First-principles data

Formula  Space group  Method  Result
Y₃Zn₉Al₂  Immm  DFT (r2SCAN)  unscreened Drude ħω_p 4.13 eV; unscreened plasma energy (minimum over polarisation directions) 3.51 eV; lowest plasmon energy ħω_pl 13.80 eV; −Re(ε)/Im(ε) at a wavelength of 633 nm 0.27; percentage of solar radiation absorbed by an opaque slab 37 %; light transmittance τv of a 10 nm layer 23 %
TiPd₁₄Cu  P4/mmm  DFT (r2SCAN)  unscreened Drude ħω_p 4.59 eV; unscreened plasma energy (minimum over polarisation directions) 4.01 eV; lowest plasmon energy ħω_pl 8.03 eV; −Re(ε)/Im(ε) at a wavelength of 633 nm 0.63; percentage of solar radiation absorbed by an opaque slab 28 %; light transmittance τv of a 10 nm layer 20 %
Mg₅Pd₄Al  P4/mmm  DFT (r2SCAN)  unscreened Drude ħω_p 6.06 eV; unscreened plasma energy (minimum over polarisation directions) 5.68 eV; lowest plasmon energy ħω_pl 7.94 eV; −Re(ε)/Im(ε) at a wavelength of 633 nm 1.1; percentage of solar radiation absorbed by an opaque slab 24 %; light transmittance τv of a 10 nm layer 31 %
MgGaAlGe  R3m  DFT (r2SCAN)  unscreened Drude ħω_p 5.25 eV; unscreened plasma energy (minimum over polarisation directions) 2.83 eV; lowest plasmon energy ħω_pl 14.23 eV; percentage of solar radiation absorbed by an opaque slab 45 %; light transmittance τv of a 10 nm layer 22 %; bandwidth of hyperbolic dispersion 0.54 eV